Simulation summary

HfNiRuZn intermetallic (space group Pmmm) was studied in r2SCAN meta-GGA, where its interband imaginary permittivity ε″ at 3 eV equals 14 and its interband imaginary permittivity ε″ at 5 eV equals 11.

TaBS (space group R-3m) was studied in r2SCAN+rVV10, where its interband imaginary permittivity ε″ at 3 eV equals 12 and its interband imaginary permittivity ε″ at 5 eV equals 11.

Within r2SCAN meta-GGA, ordered Ta0.5Nb0.5Co2 (space group F-43m) is found to have an interband imaginary permittivity ε″ at 0.5 eV of 130, an interband imaginary permittivity ε″ at 0.75 eV of 105, an interband imaginary permittivity ε″ at 1 eV of 61, an interband imaginary permittivity ε″ at 1.25 eV of 49, an interband imaginary permittivity ε″ at 1.5 eV of 34 and an interband imaginary permittivity ε″ at 2 eV of 27.

Within r2SCAN meta-GGA, Nb6NiRh intermetallic (space group Pm-3) is found to have an interband imaginary permittivity ε″ at 0.5 eV of 124, an interband imaginary permittivity ε″ at 0.75 eV of 86, an interband imaginary permittivity ε″ at 1 eV of 75, an interband imaginary permittivity ε″ at 1.25 eV of 61, an interband imaginary permittivity ε″ at 1.5 eV of 52 and an interband imaginary permittivity ε″ at 2 eV of 37.

Within r2SCAN meta-GGA, MgRu4Sn6 (space group I-42m) is found to have an interband imaginary permittivity ε″ at 3 eV of 19 and an interband imaginary permittivity ε″ at 5 eV of 12.

Within r2SCAN meta-GGA, Ag6AuBi intermetallic (space group P4/mmm) is found to have an interband imaginary permittivity ε″ at 3 eV of 7.4 and an interband imaginary permittivity ε″ at 5 eV of 4.0.

Within r2SCAN meta-GGA, HfNbZn (space group Amm2) is found to have an interband imaginary permittivity ε″ at 3 eV of 18 and an interband imaginary permittivity ε″ at 5 eV of 8.3.

Within r2SCAN meta-GGA, Y2Au4In3 intermetallic (space group P-3m1) is found to have an interband imaginary permittivity ε″ at 3 eV of 8.1 and an interband imaginary permittivity ε″ at 5 eV of 6.3.